Computed values

CaYMg2Au4 in R-3m was studied in DFT-r2SCAN, where its L* equals 89, its redness (a*) equals -1, its b* value equals 13 and its C* (CIELAB color) equals 13.
Within r²SCAN+rVV10, Ni5SbTe2 in I4/mmm is found to have a reflectivity at 450 nm of 37 %, a reflectivity at 550 nm of 58 %, a reflectivity at 633 nm of 62 % and a reflectivity at 650 nm of 63 %.
Within r²SCAN shifted to the HSE06 gap + spin-orbit coupling, PbLuAuS3 in Cmcm is found to have a long-wavelength limit of the optical refractive index n_∞ of 2.98, an electronic part of the relative permittivity (ε_el) of 8.88, a refractive index at 589 nm of 3.67, a birefringence Δn at long wavelengths of 0.164, an optical anisotropy Δn (589 nm) of 0.524 and a photon energy at which the direct absorption coefficient reaches 1 μm⁻¹ of 2.04 eV.
Y4PdZn2Al in R-3m was studied in DFT-r2SCAN, where its elastic constant C11 equals 122 GPa, its elastic constant C12 equals 52.9 GPa, its elastic constant C13 equals 40.2 GPa, its elastic constant C33 equals 138 GPa, its elastic constant C44 equals 35.5 GPa and its elastic constant C14 equals -10.7 GPa.
Within DFT-r2SCAN, Ca2MgAl2 in Immm is found to have an E_form of -0.19 eV per atom.
Within DFT-r2SCAN, NbW7 in P4/mmm is found to have an E_form of -0.04 eV per atom.
Within r²SCAN+rVV10, TlAg2SnCl8 in P-1 is found to have a Sn–Cl nearest-neighbor distance of 2.46 angstrom, an Ag–Cl nearest-neighbor distance of 2.56 angstrom and a Tl–Cl nearest-neighbor distance of 2.69 angstrom.
Within DFT-r2SCAN, Ta8Pt in Fmmm is found to have an absorption cross section per particle volume (C_abs/V) for a small sphere immersed in water, 400 to 700 nm of 14 μm²/μm³ and an absorption cross section per particle volume (C_abs/V) for a small sphere immersed in water, 700 to 1350 nm of 3.6 μm²/μm³.
Within r²SCAN+rVV10, C8H12N2S4 in P21/c is found to have an energy above the hull (EAH) of 189 meV/atom, a crystal binding energy relative to isolated atoms of 4.32 eV per atom and a crystal density of 1.60 g cm⁻³.
Within DFT-r2SCAN, La2Ni3Zn2 in C2/m is found to have an absorptive part of the interband relative permittivity at 3 eV of 12 and an absorptive part of the interband relative permittivity at 5 eV of 5.4.
Within DFT-r2SCAN, CaCu5-type YbNi5 is found to have a 5d-projected electron count per Yb site in the occupied bands of 2.4, an occupied Yb 5d band center relative to the Fermi level of -3.17 eV, a 4f-projected electron count per Yb site in the occupied bands of 13.5, an occupied Yb 4f band center relative to the Fermi level of -0.73 eV, a 3d-projected electron count per Ni site in the occupied bands of 8.8 and an occupied Ni 3d band center relative to the Fermi level of -2.01 eV.
AuInS in P21/c was studied in DFT-r2SCAN, where its average net Bader charge per Au atom equals -0.27 e, its average net Bader charge per In atom equals 1.03 e and its average net Bader charge per S atom equals -0.76 e.